[HSE06+D3(BJ)] RhO2F6 (P-1): magnetic moment per atom = 0.11 μB per atom